DFT results

NaSbSe2 (space group P2_1/c, #14) by DD-r²SCANH with spin-orbit coupling -> calculated E_g 1.37 eV [expt.: NaSbSe2 (Fm-3m): band gap 1.3 eV (298 K, approximate)]
alpha-lithium nitridoborate by evGW0 -> calculated E_g 5.91 eV
KCuO2 (potassium cuprate(III)) (space group Cmcm, #63) by r²SCAN+U -> calculated E_g 1.49 eV
Cu2ZnSnSe2S2 (space group Fmm2, #42) by hybrid DFT (HSE06) -> calculated E_g 0.84 eV
LiHg2Cd8RuS12 (space group P1, #1) by r²SCAN+rVV10 -> calculated E_g 0.57 eV
Ba3GeNb32O56 (space group P1, #1) by hybrid DFT (HSE06) -> calculated E_g 0.87 eV
Ca9(HTe)(OH)17 (space group R3m, #160) by r²SCAN+rVV10 -> calculated E_g 3.62 eV
Y4ScN5 (space group C2/m) by r²SCAN+rVV10 -> calculated E_g 0.50 eV